Relaxed structures from a DFT study of CH2C(O)CC(CH)O adsorbed on Ir(211) precovered with 3.7 O per nm²

They can include metastable forms and reference structures, such as a clean host or a free molecule. Learned potentials proposed many of the starting structures, and made any amorphous part.

A slab (C5H3Ir72O6), relaxed in rev-vdW-DF2 with the first 36 atoms held:
86
Lattice="10.5678 0 0 -2.1136 10.3543 0 0 0 25" pbc="T T F"
Ir 9.511 0.863 6
Ir 7.397 2.589 6
Ir 5.284 4.314 6
Ir 3.17 6.04 6
Ir 1.057 7.766 6
Ir -1.057 9.492 6
Ir 3.523 0 6.788
Ir 1.409 1.726 6.788
Ir -0.705 3.451 6.788
Ir 7.75 5.177 6.788
Ir 5.636 6.903 6.788
Ir 3.523 8.629 6.788
Ir 5.988 0.863 7.575
Ir 3.875 2.589 7.575
Ir 1.761 4.314 7.575
Ir -0.352 6.04 7.575
Ir 8.102 7.766 7.575
Ir 5.988 9.492 7.575
Ir 0 0 8.363
Ir 8.454 1.726 8.363
Ir 6.341 3.451 8.363
Ir 4.227 5.177 8.363
Ir 2.114 6.903 8.363
Ir 0 8.629 8.363
Ir 2.466 0.863 9.151
Ir 0.352 2.589 9.151
Ir 8.806 4.314 9.151
Ir 6.693 6.04 9.151
Ir 4.579 7.766 9.151
Ir 2.466 9.492 9.151
Ir 7.045 0 9.938
Ir 4.932 1.726 9.938
Ir 2.818 3.451 9.938
Ir 0.705 5.177 9.938
Ir -1.409 6.903 9.938
Ir 7.045 8.629 9.938
Ir 9.498 0.845 10.705
Ir 7.38 2.571 10.694
Ir 5.271 4.313 10.71
Ir 3.146 6.022 10.717
Ir 1.051 7.745 10.715
Ir -1.066 9.48 10.7
Ir 1.385 1.706 11.506
Ir 9.851 3.427 11.463
Ir 7.749 5.163 11.49
Ir 5.621 6.876 11.505
Ir 3.521 8.604 11.487
Ir 1.383 10.34 11.483
Ir 3.904 2.595 12.223
Ir 5.997 0.876 12.294
Ir 1.762 4.308 12.268
Ir -0.352 6.065 12.267
Ir 8.097 7.77 12.275
Ir 6.001 9.484 12.279
Ir 6.361 3.435 13.046
Ir 0.015 0.003 13.091
Ir 8.43 1.716 13.063
Ir 0.018 8.616 13.088
Ir 4.256 5.188 13.158
Ir 2.123 6.947 13.179
Ir 2.442 0.803 13.843
Ir 0.295 2.539 13.841
Ir 8.802 4.323 13.82
Ir 6.712 6.001 13.815
Ir 4.635 7.806 13.836
Ir 2.5 9.548 13.785
Ir 2.773 3.372 14.527
Ir 7.013 0.056 14.609
Ir 4.967 1.714 14.628
Ir 0.687 5.149 14.587
Ir 9.149 6.921 14.59
Ir 7.126 8.675 14.662
C 2.044 6.483 15.241
O -0.52 3.699 15.341
C 3.996 4.816 15.257
C 3.469 6.173 15.483
O 3.129 1.651 15.594
O 6.321 5.185 15.734
C 5.319 4.39 15.792
O 4.239 7.154 15.832
H 1.694 7.317 15.866
O 6.094 9.838 15.928
O 8.358 7.884 16.002
C 5.488 3.028 16.306
H 6.506 2.841 16.662
H 4.714 2.73 17.026

A slab (C5H3Ir72O6), relaxed in rev-vdW-DF2 with the first 36 atoms held:
86
Lattice="10.5678 0 0 -2.1136 10.3543 0 0 0 25" pbc="T T F"
Ir 9.511 0.863 6
Ir 7.397 2.589 6
Ir 5.284 4.314 6
Ir 3.17 6.04 6
Ir 1.057 7.766 6
Ir -1.057 9.492 6
Ir 3.523 0 6.788
Ir 1.409 1.726 6.788
Ir -0.705 3.451 6.788
Ir 7.75 5.177 6.788
Ir 5.636 6.903 6.788
Ir 3.523 8.629 6.788
Ir 5.988 0.863 7.575
Ir 3.875 2.589 7.575
Ir 1.761 4.314 7.575
Ir -0.352 6.04 7.575
Ir 8.102 7.766 7.575
Ir 5.988 9.492 7.575
Ir 0 0 8.363
Ir 8.454 1.726 8.363
Ir 6.341 3.451 8.363
Ir 4.227 5.177 8.363
Ir 2.114 6.903 8.363
Ir 0 8.629 8.363
Ir 2.466 0.863 9.151
Ir 0.352 2.589 9.151
Ir 8.806 4.314 9.151
Ir 6.693 6.04 9.151
Ir 4.579 7.766 9.151
Ir 2.466 9.492 9.151
Ir 7.045 0 9.938
Ir 4.932 1.726 9.938
Ir 2.818 3.451 9.938
Ir 0.705 5.177 9.938
Ir -1.409 6.903 9.938
Ir 7.045 8.629 9.938
Ir 9.498 0.847 10.716
Ir 7.387 2.569 10.706
Ir 5.276 4.3 10.695
Ir 3.155 6.02 10.701
Ir 1.044 7.755 10.705
Ir -1.079 9.473 10.712
Ir 1.387 1.679 11.501
Ir 9.837 3.427 11.487
Ir 7.755 5.16 11.479
Ir 5.611 6.879 11.486
Ir 3.514 8.599 11.48
Ir 1.379 10.342 11.477
Ir 6.008 9.499 12.213
Ir 5.979 0.87 12.273
Ir 3.89 2.62 12.255
Ir 1.755 4.318 12.27
Ir -0.344 6.037 12.286
Ir 8.118 7.772 12.282
Ir 6.335 3.467 13.036
Ir 4.232 5.161 13.101
Ir 2.106 6.918 13.094
Ir 0 8.654 13.088
Ir 8.477 1.758 13.216
Ir 0.048 0.031 13.283
Ir 2.555 0.912 13.844
Ir 0.347 2.623 13.769
Ir 6.717 6.035 13.777
Ir 2.454 9.458 13.765
Ir 8.797 4.315 13.897
Ir 4.545 7.691 13.854
Ir 7.028 8.565 14.545
Ir 4.87 10.279 14.516
Ir 5 1.691 14.597
Ir 2.776 3.48 14.614
Ir 9.115 6.919 14.584
Ir 0.805 5.222 14.66
C 8.194 1.392 15.273
C 8.111 10.148 15.326
O 5.272 8.589 15.605
O 3.289 1.779 15.658
C 7.553 2.625 15.805
O -0.255 6.378 15.917
H -1.586 9.889 15.944
C 9.417 0.87 15.995
O 6.287 2.687 15.978
C 8.367 3.818 15.987
O 1.928 4.459 16.048
H 9.34 3.622 16.453
H 7.824 4.636 16.472
O 9.72 1.276 17.109

A slab (C5H3Ir72O6), relaxed in rev-vdW-DF2 with the first 36 atoms held:
86
Lattice="10.5678 0 0 -2.1136 10.3543 0 0 0 25" pbc="T T F"
Ir 9.511 0.863 6
Ir 7.397 2.589 6
Ir 5.284 4.314 6
Ir 3.17 6.04 6
Ir 1.057 7.766 6
Ir -1.057 9.492 6
Ir 3.523 0 6.788
Ir 1.409 1.726 6.788
Ir -0.705 3.451 6.788
Ir 7.75 5.177 6.788
Ir 5.636 6.903 6.788
Ir 3.523 8.629 6.788
Ir 5.988 0.863 7.575
Ir 3.875 2.589 7.575
Ir 1.761 4.314 7.575
Ir -0.352 6.04 7.575
Ir 8.102 7.766 7.575
Ir 5.988 9.492 7.575
Ir 0 0 8.363
Ir 8.454 1.726 8.363
Ir 6.341 3.451 8.363
Ir 4.227 5.177 8.363
Ir 2.114 6.903 8.363
Ir 0 8.629 8.363
Ir 2.466 0.863 9.151
Ir 0.352 2.589 9.151
Ir 8.806 4.314 9.151
Ir 6.693 6.04 9.151
Ir 4.579 7.766 9.151
Ir 2.466 9.492 9.151
Ir 7.045 0 9.938
Ir 4.932 1.726 9.938
Ir 2.818 3.451 9.938
Ir 0.705 5.177 9.938
Ir -1.409 6.903 9.938
Ir 7.045 8.629 9.938
Ir 9.496 0.843 10.701
Ir 7.379 2.572 10.699
Ir 5.274 4.301 10.7
Ir 3.148 6.025 10.715
Ir 1.042 7.747 10.719
Ir -1.064 9.465 10.713
Ir 1.408 1.7 11.478
Ir 9.833 3.423 11.489
Ir 7.74 5.144 11.488
Ir 5.622 6.891 11.455
Ir 3.495 8.608 11.496
Ir 1.394 10.326 11.506
Ir -0.341 6.041 12.215
Ir 5.979 0.863 12.283
Ir 3.883 2.583 12.274
Ir 1.783 4.31 12.281
Ir 8.089 7.773 12.283
Ir 5.993 9.513 12.287
Ir 10.56 0.012 13.04
Ir 8.452 1.717 13.092
Ir 6.335 3.471 13.088
Ir 4.24 5.193 13.085
Ir 2.159 6.909 13.208
Ir 0.015 8.668 13.159
Ir 0.378 2.576 13.773
Ir 6.667 6.061 13.784
Ir 4.654 7.761 13.765
Ir 2.511 9.531 13.824
Ir 2.45 0.885 13.879
Ir 8.772 4.247 13.852
Ir 9.113 6.823 14.54
Ir 5.017 1.793 14.647
Ir 2.781 3.464 14.577
Ir 0.678 5.101 14.551
Ir 7.017 0.048 14.652
Ir 7.122 8.586 14.684
C 1.795 6.627 15.292
C -0.181 8.27 15.251
C 1.239 7.963 15.491
O 9.5 5.119 15.614
O 2.08 8.907 15.809
C -0.782 9.513 15.785
O 3.99 2.964 15.92
H 2.695 6.436 15.89
C 2.072 0.4 15.97
O 6.139 1.074 16.049
O 5.985 9.46 15.955
O 8.524 9.548 15.977
H 3.059 0.294 16.427
H 1.452 1.169 16.442

A slab (C5H3Ir72O6), relaxed in rev-vdW-DF2 with the first 36 atoms held:
86
Lattice="10.5678 0 0 -2.1136 10.3543 0 0 0 25" pbc="T T F"
Ir 9.511 0.863 6
Ir 7.397 2.589 6
Ir 5.284 4.314 6
Ir 3.17 6.04 6
Ir 1.057 7.766 6
Ir -1.057 9.492 6
Ir 3.523 0 6.788
Ir 1.409 1.726 6.788
Ir -0.705 3.451 6.788
Ir 7.75 5.177 6.788
Ir 5.636 6.903 6.788
Ir 3.523 8.629 6.788
Ir 5.988 0.863 7.575
Ir 3.875 2.589 7.575
Ir 1.761 4.314 7.575
Ir -0.352 6.04 7.575
Ir 8.102 7.766 7.575
Ir 5.988 9.492 7.575
Ir 0 0 8.363
Ir 8.454 1.726 8.363
Ir 6.341 3.451 8.363
Ir 4.227 5.177 8.363
Ir 2.114 6.903 8.363
Ir 0 8.629 8.363
Ir 2.466 0.863 9.151
Ir 0.352 2.589 9.151
Ir 8.806 4.314 9.151
Ir 6.693 6.04 9.151
Ir 4.579 7.766 9.151
Ir 2.466 9.492 9.151
Ir 7.045 0 9.938
Ir 4.932 1.726 9.938
Ir 2.818 3.451 9.938
Ir 0.705 5.177 9.938
Ir -1.409 6.903 9.938
Ir 7.045 8.629 9.938
Ir 9.497 0.846 10.715
Ir 7.386 2.565 10.71
Ir 5.271 4.292 10.704
Ir 3.15 6.02 10.702
Ir 1.046 7.754 10.703
Ir -1.077 9.472 10.711
Ir 1.384 1.695 11.476
Ir 9.836 3.422 11.486
Ir 7.75 5.152 11.482
Ir 5.607 6.875 11.489
Ir 3.515 8.596 11.491
Ir 1.396 10.342 11.456
Ir 6.006 9.498 12.214
Ir 5.979 0.873 12.282
Ir 3.88 2.61 12.29
Ir 1.757 4.32 12.279
Ir -0.345 6.035 12.276
Ir 8.124 7.769 12.281
Ir 6.341 3.465 13.041
Ir 4.23 5.167 13.097
Ir 2.106 6.924 13.095
Ir 0.009 8.65 13.086
Ir 8.488 1.752 13.208
Ir 0.037 0.023 13.26
Ir 2.517 0.864 13.766
Ir 0.391 2.615 13.77
Ir 6.724 6.034 13.782
Ir 2.438 9.516 13.786
Ir 8.812 4.313 13.892
Ir 4.549 7.696 13.855
Ir 7.029 8.56 14.541
Ir 4.873 10.282 14.525
Ir 0.775 5.218 14.644
Ir 9.121 6.914 14.575
Ir 5.001 1.686 14.682
Ir 2.76 3.472 14.654
C 8.257 1.369 15.261
C 8.151 10.115 15.312
O 5.279 8.582 15.609
C 7.656 2.615 15.791
O -0.247 6.396 15.916
H -1.542 9.84 15.916
C 9.469 0.834 15.987
O 3.861 2.549 15.954
O 6.399 2.707 15.957
C 8.483 3.798 15.985
O 1.874 4.485 16.056
H 9.463 3.591 16.429
H 7.952 4.608 16.496
O 9.765 1.23 17.107

A slab (C5H3Ir72O6), relaxed in rev-vdW-DF2 with the first 36 atoms held:
86
Lattice="10.5678 0 0 -2.1136 10.3543 0 0 0 25" pbc="T T F"
Ir 9.511 0.863 6
Ir 7.397 2.589 6
Ir 5.284 4.314 6
Ir 3.17 6.04 6
Ir 1.057 7.766 6
Ir -1.057 9.492 6
Ir 3.523 0 6.788
Ir 1.409 1.726 6.788
Ir -0.705 3.451 6.788
Ir 7.75 5.177 6.788
Ir 5.636 6.903 6.788
Ir 3.523 8.629 6.788
Ir 5.988 0.863 7.575
Ir 3.875 2.589 7.575
Ir 1.761 4.314 7.575
Ir -0.352 6.04 7.575
Ir 8.102 7.766 7.575
Ir 5.988 9.492 7.575
Ir 0 0 8.363
Ir 8.454 1.726 8.363
Ir 6.341 3.451 8.363
Ir 4.227 5.177 8.363
Ir 2.114 6.903 8.363
Ir 0 8.629 8.363
Ir 2.466 0.863 9.151
Ir 0.352 2.589 9.151
Ir 8.806 4.314 9.151
Ir 6.693 6.04 9.151
Ir 4.579 7.766 9.151
Ir 2.466 9.492 9.151
Ir 7.045 0 9.938
Ir 4.932 1.726 9.938
Ir 2.818 3.451 9.938
Ir 0.705 5.177 9.938
Ir -1.409 6.903 9.938
Ir 7.045 8.629 9.938
Ir 9.494 0.843 10.701
Ir 7.384 2.58 10.697
Ir 5.266 4.299 10.704
Ir 3.153 6.029 10.705
Ir 1.041 7.742 10.711
Ir -1.067 9.474 10.707
Ir 1.383 1.712 11.479
Ir 9.849 3.42 11.483
Ir 7.738 5.178 11.473
Ir 5.617 6.872 11.488
Ir 3.479 8.597 11.5
Ir 1.404 10.324 11.479
Ir 1.769 4.339 12.211
Ir 6.017 0.887 12.262
Ir 3.89 2.578 12.279
Ir -0.349 6.055 12.283
Ir 8.099 7.774 12.293
Ir 5.993 9.489 12.273
Ir 6.351 3.448 13.05
Ir 0.012 -0.001 13.095
Ir 8.439 1.728 13.099
Ir 0.025 8.633 13.091
Ir 4.249 5.208 13.192
Ir 2.134 6.957 13.286
Ir 2.432 0.844 13.766
Ir 8.799 4.334 13.771
Ir 6.683 6.02 13.837
Ir 4.616 7.768 13.773
Ir 0.291 2.54 13.858
Ir 2.49 9.579 13.851
Ir 2.758 3.385 14.505
Ir 0.649 5.153 14.548
Ir 4.911 1.794 14.607
Ir -1.398 6.851 14.586
Ir 4.957 10.322 14.614
Ir 7.058 8.733 14.666
C 3.974 4.859 15.242
C 2.001 6.521 15.329
O 1.028 3.439 15.609
O 5.289 0.105 15.657
C 5.266 4.384 15.824
O 6.296 5.133 15.751
O 8.388 7.908 15.914
C 3.222 5.937 15.991
H 1.577 7.319 15.954
O 6.098 9.703 16.046
C 5.352 3.029 16.354
H 6.341 2.774 16.754
H 4.528 2.77 17.035
O 3.562 6.284 17.113
